Simulation summary

Calculations on Ti6Ni7Al16 [Fm-3m] with DFT-r2SCAN yield an unscreened plasma frequency of 2.4 eV, a r.m.s. band velocity at the Fermi level of 0.33 ×10⁶ m/s, a Fermi-level density of states g(E_F) summed over spin of 0.29 per eV per atom, a total e–ph coupling constant of 0.30, a transport e-ph coupling strength (λ_tr) of 0.29 and a λ_tr-weighted median phonon energy of 19 meV.
Calculations on AlPd₂Sr₂ [Fdd2] with DFT-r2SCAN yield a ħω_p,a of 2.4 eV, a plasma frequency along the b axis of 2.9 eV and a Drude plasma energy ħω_p in the c direction of 2.0 eV.
With DFT-PBEsol, we obtain for Fe₃C (iron carbide) [P6₃22] a Drude plasma energy ħω_p in the majority-spin channel of 3.2 eV, a N(E_F) for majority spin of 0.32 per eV per atom, an e–ph coupling parameter λ_maj of majority-spin electrons of 0.28, a transport e-ph coupling strength of majority-spin electrons of 0.29, a plasma frequency of the minority-spin carriers of 2.7 eV and a density of states at the Fermi energy in the minority spin channel of 0.56 per eV per atom.
With DFT-r2SCAN, we obtain for LaZn2Al2 [I4/mmm] a ħω_p,a of 5.2 eV and a Drude plasma energy ħω_p in the c direction of 3.9 eV.
Calculations on Sc3Zn3N [Fd-3m] with DFT-r2SCAN yield an unscreened plasma frequency of 1.6 eV, a r.m.s. band velocity at the Fermi level of 0.20 ×10⁶ m/s, a Fermi-level density of states g(E_F) summed over spin of 0.41 per eV per atom, a total e–ph coupling constant of 0.27, a transport e-ph coupling strength (λ_tr) of 0.29 and a λ_tr-weighted median phonon energy of 24 meV.
With DFT-r2SCAN, we obtain for BaPtP [P213] an unscreened plasma frequency of 1.7 eV, a r.m.s. band velocity at the Fermi level of 0.30 ×10⁶ m/s, a Fermi-level density of states g(E_F) summed over spin of 0.28 per eV per atom, a total e–ph coupling constant of 0.32, a transport e-ph coupling strength (λ_tr) of 0.33 and a λ_tr-weighted median phonon energy of 13 meV.
Calculations on C15 Rh₂La with DFT-r2SCAN yield an unscreened plasma frequency of 3.7 eV, a r.m.s. band velocity at the Fermi level of 0.48 ×10⁶ m/s, a Fermi-level density of states g(E_F) summed over spin of 0.42 per eV per atom, a total e–ph coupling constant of 0.31, a transport e-ph coupling strength (λ_tr) of 0.32 and a λ_tr-weighted median phonon energy of 13 meV.
With PBEsol + SOC, we obtain for Ir₂CaSi₂ [I4/mmm] a ħω_p,a of 4.1 eV and a Drude plasma energy ħω_p in the c direction of 4.8 eV.